{"formula": "rhombohedral ClO3F (40-41) surface", "sg": "No. 160", "xc": "r2SCAN+rVV10", "surface energy per unit area [J/m^2]": 0.08}
{"formula": "orthorhombic Ta3Ge (011) surface", "sg": "No. 62", "xc": "r²SCAN", "surface energy per unit area [J/m^2]": 2.48}
{"formula": "Sc2GaAl", "sg": "Amm2", "case": "(100) surface", "xc": "r²SCAN", "surface energy per unit area [J/m^2]": 1.41}
{"formula": "Zn7(CN2)6(OH)F", "sg": "Cm", "case": "(110) surface", "xc": "r2SCAN+rVV10", "remark": "may be polar", "surface energy per unit area [J/m^2]": 0.80}
{"formula": "monoclinic mercurous tungstate (110) surface", "sg": "No. 14", "xc": "r²SCAN", "surface energy per unit area [J/m^2]": 0.33}
{"formula": "trigonal CoGa4N5 (11-20) surface", "sg": "No. 156", "xc": "r²SCAN", "surface energy per unit area [J/m^2]": 1.82}
{"formula": "ThPt4Si", "sg": "P6/mmm", "case": "(11-21) surface", "xc": "GGA-PBEsol", "surface energy per unit area [J/m^2]": 1.60}
{"formula": "rhombohedral ordered Sr0.5Ca1.5AlGeO6 (11-23) surface", "sg": "No. 160", "xc": "r2SCAN+rVV10", "surface energy per unit area [J/m^2]": 1.36}
{"formula": "α-zirconium tungstate (110) surface", "xc": "r²SCAN", "surface energy per unit area [J/m^2]": 0.66}
{"formula": "Pt2Se3", "sg": "R-3m", "case": "(0001) surface", "xc": "r2SCAN+rVV10", "surface energy per unit area [J/m^2]": 0.22}
{"formula": "orthorhombic Ca5YPbCBiO (210) surface", "sg": "No. 47", "xc": "r²SCAN", "surface energy per unit area [J/m^2]": 1.00}
{"formula": "trigonal Sc2PdB3C3Bi (0001) surface", "sg": "No. 143", "xc": "r²SCAN", "surface energy per unit area [J/m^2]": 1.48}
{"formula": "PbW2O6", "sg": "Fm-3m", "case": "(221) surface", "xc": "r²SCAN", "surface energy per unit area [J/m^2]": 1.23}
{"formula": "trigonal Co4Cr2O9 (10-12) surface", "sg": "No. 165", "xc": "r²SCAN", "surface energy per unit area [J/m^2]": 1.93}
{"formula": "cubic NbB12 (311) surface", "sg": "No. 225", "xc": "r²SCAN", "surface energy per unit area [J/m^2]": 2.42}
{"formula": "tetragonal Os4Al4Ge3 (102) surface", "sg": "No. 116", "xc": "r²SCAN", "remark": "may be polar", "surface energy per unit area [J/m^2]": 2.17}